The initial uptake of RuO4 after the inhibitor CF3COOH (100 Pa; a layer with a one-molecule gap in each cell wherever it stays) on adsorbate-free TiN(100) versus a-Si3N4 with coverages of 4.3 NH2 nm⁻² and 4.3 NH nm⁻² (precursor at 10 Pa) was studied in transition-state theory on optB88-vdW//r2SCAN+rVV10 (no better than guessing on published processes) (remark: r2SCAN+rVV10 missed its lab check on sticking probabilities; first steps on ideal surfaces, not a film's selectivity; one patch of a glass that a learned potential made; the slab has a lower form; this approach missed its lab check on selectivity; uptake on Si3N4 is rough; uptake on TiN(100) is rough), where its orders of magnitude in uptake-rate ratio, TiN(100) over Si3N4, at 150 °C equals 53.5, its orders of magnitude in uptake-rate ratio, TiN(100) over Si3N4, at 250 °C equals 43.9 and its orders of magnitude in uptake-rate ratio, TiN(100) over Si3N4, at 350 °C equals 37.3.